Simulation summary

According to DFT (PBEsol), the Ir vacancy on fcc Ir(111) (ideal cut) (remark: not checked against measurements) has a formation energy, with the bulk as the reference state of 1.74 eV.
At the HSE06 hybrid DFT level, an N vacancy near the Si₃N₄/polar-GaN interfaces (3.3 Å into the GaN from interface 2, the N face, (000-1), of GaN against Si3N4, at a site bonded to 4 Ga, Fermi level at the VBM of GaN, against N2 molecules) (remark: one site in one model; not checked against measurements) shows a formation energy (q = +3) of -0.56 eV, a formation energy (q = +2) of 0.12 eV, a formation energy (q = +1) of 0.75 eV, a formation energy (q = 0) of 3.66 eV and a formation energy (q = -1) of 6.64 eV.
At the r2SCAN+rVV10//rev-vdW-DF2 level, Rh(111) with adsorbed cyclo-C(CH₂CH₃)CH₂CH₂CHCH (remark: the same calculation in rev-vdW-DF2 missed its lab check; the slab's lower magnetic state isn't used) shows an E_f (vs. CH₄(g), H₂(g)) of 4.99 eV.
According to RPBE//rev-vdW-DF2, RuH(PF3)4 adsorbed on Ru(0001) (remark: the same calculation in rev-vdW-DF2 missed its lab check; a bond is so stretched that an adsorbate may be little more than its pieces; some starts fell apart, so it may be short-lived) has a formation energy relative to Ru(s), HF(g), PH₃(g) and H₂(g) of -5.29 eV.
According to r2SCAN meta-GGA, interstitial oxygen in amorphous indium gallium zinc oxide (In:Ga:Zn = 3:1:1) (at a site where it rests at charge 0 as a peroxide ion, with O bonded to Ga at 1.95 Å, Zn at 2.14 Å, In at 2.30 Å, and O bonded to Zn at 2.09 Å, In at 2.26 Å, In at 2.43 Å, Fermi level at the conduction band minimum, against ½O2) (remark: a learned potential made the glass; not checked against measurements, and a related check on crystals missed; one site in one model) has a defect formation energy, q = 0 of 0.75 eV.
At the optB88-vdW//rev-vdW-DF2 level, Ta(CH3)3 adsorbed on Si-terminated TaSi2(10-12) (remark: the same calculation in rev-vdW-DF2 missed its lab check; the surface itself rearranges) shows an energy of formation from Ta(s), CH₄(g) and H₂(g) of 1.55 eV.
According to optB88-vdW//rev-vdW-DF2, atomic W adsorbed on W(110) (remark: the same calculation in rev-vdW-DF2 missed its lab check) has a formation energy with solid elemental W as reference of 1.22 eV.
At the rev-vdW-DF2 level, ring-C6 adsorbed on Co/Si-terminated CoSi(100) (ring-C6: a ring of bare carbon atoms) (remark: this method missed its lab check; the surface itself rearranges) shows an E_f (vs. CH₄(g), H₂(g)) of 12.46 eV.
At the RPBE//rev-vdW-DF2 level, MoO(acac)/Mo(111) (acac: acetylacetonate) (remark: the same calculation in rev-vdW-DF2 missed its lab check) shows a formation energy relative to Mo(s), CH₄(g), H₂O(g) and H₂(g) of 3.85 eV.
At the DD-PBE0 level, an O vacancy holding one H in amorphous In-Ga-Zn oxide (In:Ga:Zn = 2:1:3) (mean over sites, Fermi level at the conduction band minimum, against ½O2 and ½H2) (remark: a learned potential made the glass; not checked against measurements; some of its traps are shallow in r2SCAN, and may ionise in a larger cell) shows a defect formation energy, q = -1 of 4.17 eV.
According to HISS, interstitial H in the Si₃N₄/Si(001) interface region (0.3 Å into the Si from interface 2, bonded to 1 N at charge +1, bonded to 1 N at charge -1, Fermi level at the VBM of Si, against H2 molecules) (remark: one site in one model; not checked against measurements) has a formation energy (q = +1) of -0.59 eV.
At the HSE06 hybrid DFT level, H_O in a-GaZnO (Ga:Zn = 1:5) (average for 5 sites, each surrounded by 1 Ga and 2 Zn, Fermi energy at the conduction band edge, chemical potentials set by ½O₂ and ½H₂) (remark: a learned potential made the glass; not checked against measurements; some of its traps are shallow in r2SCAN, and may ionise in a larger cell) shows a defect formation energy, q = -1 of 4.37 eV.
At the r2SCAN meta-GGA level, the Cl dopant at the O site of amorphous Ga-Zn-O with cation ratio Ga:Zn = 1:2 (O site with Ga–O = 1.92 Å and Zn–O = 1.96, 1.99, 2.09 Å before defect formation, E_F = E_CBM, chemical potentials from ½Cl₂ and ½O₂) (remark: a learned potential made the glass; not checked against measurements; one site in one model; in a larger cell the conduction band may take its electrons; includes a lasting rearrangement of the glass) shows a defect formation energy, q = -1 of 2.54 eV.
At the DD-PBE0 level, the N dopant at the O site of amorphous In-Zn-O with cation ratio In:Zn = 1:2 (n-type limit (E_F at the CBM), ½N₂ and ½O₂ reservoirs, O site with pre-defect bonds Zn–O 1.92, 1.99, 2.08 Å and In–O 2.10 Å) (remark: a learned potential made the glass; not checked against measurements, and a related check on crystals missed; a single hole may be bound too weakly; one site in one model) shows a defect formation energy, q = 0 of 4.84 eV.
According to r2SCAN+rVV10//rev-vdW-DF2, Me-amd adsorbed on Al/Ni-terminated NiAl(110) precovered with 4.9 CN per nm² (1.64 nm² cell, Me-amd: N,N'-dimethylacetamidinate) (remark: the same calculation in rev-vdW-DF2 missed its lab check on clean surfaces) has an energy of formation from CH₄(g), NH₃(g) and H₂(g) of 3.35 eV.
According to r2SCAN+rVV10//rev-vdW-DF2, CH₃NCHC(CH₂)O* on NiSi(010) (Ni/Si termination, cell with b < a < c) (remark: the same calculation in rev-vdW-DF2 missed its lab check) has a formation energy relative to CH₄(g), H₂O(g), NH₃(g) and H₂(g) of 2.92 eV.
According to DD-PBE0, chlorine incorporated in place of oxygen in an amorphous oxide of In, Ga and Zn in the atomic ratio 3:2:1 (O site with Zn–O = 2.01 Å and In–O = 2.04, 2.10 Å before defect formation, E_F = E_CBM, chemical potentials from ½Cl₂ and ½O₂) (remark: a learned potential made the glass; not checked against measurements; one site in one model; the ion has left its site, so it's more like an interstitial near a neutral vacancy) has a defect formation energy, q = -1 of 2.00 eV.
According to rev-vdW-DF2, TaNF₂ adsorbed on the N termination of epsilon-TaN(101̄1) (remark: this method missed its lab check) has a formation energy relative to Ta(s), HF(g), NH₃(g) and H₂(g) of -5.36 eV.
At the optB88-vdW//rev-vdW-DF2 level, W(cyclo[CCHCHCHCHCH]) adsorbed on Si-terminated tetragonal WSi2(112) (remark: the same calculation in rev-vdW-DF2 missed its lab check) shows an energy of formation from W(s), CH₄(g) and H₂(g) of 5.42 eV.
At the HSE06 (relaxed in HSE06) level, interstitial O₂ in an amorphous In–Ga–Zn oxide with atomic ratio In:Ga:Zn = 1:1:2 (referenced to O₂ gas with the Fermi level at the bottom of the conduction band, in the configuration beside a void that for defect charge 0 is triplet O₂, one oxygen atom bonded to no metal and the other to zinc at 2.46 Å) (remark: a learned potential made the glass; not checked against measurements, and a related check on crystals missed; without dispersion; one site in one model) shows a defect formation energy, q = 0 of 0.73 eV, a defect formation energy, q = -1 of 0.32 eV and a defect formation energy, q = -2 of -0.03 eV.
At the rev-vdW-DF2 level, BCl2 adsorbed on Co(0001) (remark: this method missed its lab check) shows an energy of formation from HCl(g), BH₃(g) and H₂(g) of -2.75 eV.
According to r2SCAN+rVV10//rev-vdW-DF2, CH2C(CH2)NC(CH2)N adsorbed on Ni-terminated δ-Ni2Si(100) (axes b < a < c) (remark: the same calculation in rev-vdW-DF2 missed its lab check) has an energy of formation from CH₄(g), NH₃(g) and H₂(g) of 6.88 eV.
According to optB88-vdW//rev-vdW-DF2, Ir(acac)2 adsorbed on Al/Ir-terminated IrAl(110) (acac: acetylacetonate) (remark: the same calculation in rev-vdW-DF2 missed its lab check) has a formation energy relative to Ir(s), CH₄(g), H₂O(g) and H₂(g) of 9.29 eV.
According to DD-PBE0, an O vacancy in amorphous In-Zn oxide (In:Zn = 1:1) (mean over sites, Fermi level at the conduction band minimum, against ½O2) (remark: a learned potential made the glass; not checked against measurements; some of its traps are shallow in r2SCAN, and may ionise in a larger cell) has a defect formation energy, q = 0 of 3.15 eV.
According to HSE06 hybrid DFT, an N vacancy near the interface of pseudomorphic Al₀.₅Ga₀.₅N on GaN(0001) (1.0 Å into the Al0.5Ga0.5N from interface 1, the Ga face, (0001), of GaN against Al0.5Ga0.5N, at a site bonded to 1 Al + 3 Ga, Fermi level at the VBM of GaN, against N2 molecules) (remark: one site in one model; not checked against measurements) has a formation energy (q = +3) of 0.47 eV, a formation energy (q = +2) of 0.97 eV, a formation energy (q = +1) of 1.40 eV, a formation energy (q = 0) of 4.56 eV and a formation energy (q = -1) of 7.86 eV.
At the DD-PBE0 level, interstitial F in amorphous InGaZnO4 of low density (4.75 g/cm³) (at a site where it rests at charge -1 as a fluoride ion, with F bonded to Zn at 1.95 Å, In at 2.25 Å, Fermi level at the conduction band minimum, against ½F2) (remark: a learned potential made the glass; not checked against measurements; one site in one model) shows a defect formation energy, q = -1 of -3.68 eV.
At the r2SCAN+rVV10//rev-vdW-DF2 level, SiH2N(CH3)2 adsorbed on Si/Ti-terminated Ti5Si3(0001) (remark: the same calculation in rev-vdW-DF2 missed its lab check; run without spin, with rev-vdW-DF2's change with spin added; the program warned about an electronic state) shows a formation energy relative to CH₄(g), NH₃(g), SiH₄(g) and H₂(g) of -1.19 eV.
According to rev-vdW-DF2, chain-C6 adsorbed on Al-terminated θ-CuAl2(001) (chain-C6: a chain of bare carbon atoms) (remark: this method missed its lab check) has an E_f (vs. CH₄(g), H₂(g)) of 10.64 eV.
At the r2SCAN meta-GGA level, interstitial O in amorphous In2O3 (at a site where it rests at charge 0 as a peroxide ion, with O bonded to In at 2.20 Å, In at 2.49 Å, In at 2.58 Å, In at 2.65 Å, and O bonded to In at 2.21 Å, In at 2.27 Å, In at 2.31 Å, Fermi level at the conduction band minimum, against ½O2) (remark: a learned potential made the glass; not checked against measurements, and a related check on crystals missed; one site in one model) shows a defect formation energy, q = 0 of 0.67 eV and a defect formation energy, q = -2 of 0.76 eV.
According to DD-PBE0, interstitial oxygen in amorphous indium gallium zinc oxide (In:Ga:Zn = 4:1:1) (at a site where it rests at charge 0 as a peroxide ion, with O bonded to In at 2.12 Å, In at 2.29 Å, and O bonded to Ga at 2.07 Å, In at 2.17 Å, In at 2.49 Å, Fermi level at the conduction band minimum, against ½O2) (remark: a learned potential made the glass; not checked against measurements, and a related check on crystals missed; one site in one model; includes a lasting rearrangement of the glass) has a defect formation energy, q = -2 of -1.60 eV.
According to r2SCAN meta-GGA, the N dopant at the O site of amorphous In-Ga-O with cation ratio In:Ga = 1:5 (O site, host d(O–Ga) = 1.89, 1.93, 2.06, 2.28 Å, E_F = E_CBM, μ = ½E(N₂) and ½E(O₂)) (remark: a learned potential made the glass; not checked against measurements, and a related check on crystals missed; one site in one model; includes a lasting rearrangement of the glass) has a defect formation energy, q = +1 of 6.36 eV.
According to HSE06 hybrid DFT, the Cl dopant at the O site of amorphous In-Ga-O with cation ratio In:Ga = 3:1 (at an O site with original bond lengths of 1.81 and 1.99 Å (Ga–O) and 2.10 Å (In–O), E_F at the CBM, relative to ½Cl₂ and ½O₂) (remark: a learned potential made the glass; not checked against measurements; one site in one model; the ion has left its site, so it's more like an interstitial near a neutral vacancy) has a defect formation energy, q = -1 of 3.17 eV.